Computed values

According to HSE06 on r²SCAN geometries, a Zn atom (bonded to 3 O; to 4 O without the defect; 2.71 Å from the defect) at interstitial H (charge -1; as a hydroxyl; nearest metals Ga at 2.5 Å, Ga at 2.7 Å, In at 2.7 Å, Zn at 2.7 Å and Ga at 2.8 Å) in InGaZnO4 in the amorphous state (remark: such values missed their lab check; a learned potential made the glass; it may ionize in a larger cell; metals trap two of the electrons, and in HSE06 such forms are almost never as stable as charge +1; includes a lasting rearrangement of the glass) has a quadrupole coupling C_Q of ⁶⁷Zn of 52.6 MHz.

According to r²SCAN on HSE06 geometries, the In–Zn complex (In_{Si}–Zn_{Si}) in Si (charge 0, spin 1/2, about Cs symmetry, nucleus: Si with 4 Si at 2.35 to 2.36 Å, 3.79 Å from the atom with the most spin, mean of 2 alike) (remark: the cell is far too small for this state; the isotropic part lacks core polarization) has an isotropic ²⁹Si hyperfine coupling a of -6.31 MHz and an axial ²⁹Si hyperfine coupling b (A∥ = a + 2b) of -2.85 MHz.

At the transition-state theory on optB88-vdW//r²SCAN+rVV10 level, tetrakis(dimethylamido)hafnium adsorbed on a full inhibitor layer of butylphosphonic acid (bound by BuPO3H2 + OH* → PC4H10O3* + H2O; 3.4 per nm²) on amorphous SiO2 with 4.1×10¹⁴ OH/cm² (simulation cell cross-section 1.45 nm²) (remark: not checked against measurements; one patch of a glass that a learned potential made; the slab has a lower form; with estimated vibrations) shows a log10 of the rate constant of molecular desorption in s⁻¹ (150 °C) of 8.5, a log10 of the rate constant of molecular desorption in s⁻¹ (250 °C) of 10.6 and a log10 of the rate constant of molecular desorption in s⁻¹ (350 °C) of 11.9.

At the PBEsol level, the Σ31 (7-32)[11-2] symmetric tilt grain boundary in bcc Mo (remark: the same calculation in r2SCAN missed its lab check) shows a grain boundary energy of 2.022 J/m².

According to rev-vdW-DF2, the reaction Ru(dmpd)2* → Ru(CH3C(CH)CHC(CH2)CH3)(dmpd)* + H* on Ru(0001) precovered with 3.8 NH per nm² (1.59 nm² cell, dmpd: 2,4-dimethylpentadienyl) (remark: this method missed its lab check on clean surfaces' barriers; the barrier may be too low, as DFT didn't follow the whole path; any barrier to entering the layer is left out) has an energy of the transition state relative to the gas-phase reactant of -0.15 eV.

At the PBEsol ΔSCF on r²SCAN+rVV10 geometries level, a Ti atom (in Cl3Ti; bonded to 3 Cl, and to 2 O of the surface) of the adsorbed product of the step O-H* + TiCl4 → O-TiCl3* + HCl on hydroxylated m-HfO2(-111) with terminal and bridging OH coverages of 2.3 and 2.3 nm⁻² (θ = 0.76 nm⁻²) (remark: its lab check passed, but had no case like this; its calibration, in a metal, may not carry over; the product may have lower forms; less sure, as electrons probably drifted into a level that the hole pulls down; less sure for a transition metal in a compound) shows a core-level Ti 2p3/2 binding energy (from the vacuum level of the adsorbate-free surface, calibrated to one measured line) of 462.26 eV.

According to a mean-field microkinetic model on RPBE//rev-vdW-DF2 (worse than guessing on published processes), thermal ALD of RuSi on Ru/Si-terminated CsCl-type RuSi(110) from Ru(dmbd)(CO)3, then SiH3Cl (doses: 10 Pa for 2 s then 100 Pa for 10 s, with 5 s purges, dmbd: 2,3-dimethylbutadiene) (remark: this model missed its lab check; growth from the precursor alone may be false; the model has no sink for the precursor's carbon, so any that stays limits growth; some by-products' volatility is assumed; saturation is unsure, as dense layers rebuild the surface; no growth of RuSi; that may be false, as this functional puts deposition too far uphill) has a net Ru growth per cycle (100 °C) of 0.00 atoms/nm², a net Si growth per cycle (100 °C) of 0.00 atoms/nm², a net Ru growth per cycle (200 °C) of 0.00 atoms/nm², a net Si growth per cycle (200 °C) of 0.00 atoms/nm², a net Ru growth per cycle (300 °C) of 0.00 atoms/nm² and a net Si growth per cycle (300 °C) of 0.00 atoms/nm².

At the r²SCAN+rVV10 level, hydroxylated monoclinic ZrO2(-111) (4.5 bridging OH per nm²) with adsorbed SOCl2 (coverage 0.75 per nm², reacted: split into SO (on O and Zr), HCl (with H from the surface, on Zr) and Cl (on Zr), 2 S-Cl bonds opened) (remark: not checked against measurements; other products may be lower) shows a reactive adsorption energy from the gas (negative if exothermic) of -2.93 eV.

According to transition-state theory on rev-vdW-DF2//r²SCAN+rVV10, WCl5 adsorbed on a full inhibitor layer of acetic acid (bound by AcOH → C2H3O2* + ½ H2; 7.4 per nm²) on bare tungsten(110) (in-plane cell area 1.48 nm², pressure of the gas 10 Pa) (remark: not checked against measurements; the adsorbed precursor is ionized, so this holds only at about one per cell; with estimated vibrations) has a log10 of the equilibrium fractional coverage by the intact molecule, ignoring reactions (400 °C) of -5.7.

At the r²SCAN+rVV10 level, benzene adsorbed on β-Si3N4(0001) with 6.0 F and 6.0 NH per nm² (coverage 0.67 per nm², intact) shows a shortest nonbonded distance from adsorbate H to surface H of 2.23 Å.

According to r²SCAN-D4/SMD//B3LYP-D4, the wet chemical oxidation of the Si-Si bond of SiH(SiH3)2-SiH3 (Si cluster model) with aqueous H2O2 (explicit solvation by 3 extra waters, 1 molar etchant, oxidation in more than one elementary step) (remark: this method missed its lab check) has a Gibbs energy of the reactant complex relative to the separated reactants (25 °C) of 28.3 kJ/mol, a Gibbs energy of the intermediate relative to the separated reactants (with the bond whole, 25 °C) of 85.3 kJ/mol, a Gibbs energy of the second transition state relative to the separated reactants (Si-O forms, Si-Si breaks, O-O breaks and H transfer, 25 °C) of 86.1 kJ/mol and a Gibbs energy of the product complex relative to the separated reactants (25 °C) of -438.8 kJ/mol.

According to r²SCAN-D4//ωB97X-D3(BJ), the gas-phase dissociation ZrCl3(Me-amd) → ZrCl3 + Me-amd (Me-amd: N,N'-dimethylacetamidinato) (remark: not checked against measurements) has a bond dissociation energy at 0 K of 4.54 eV.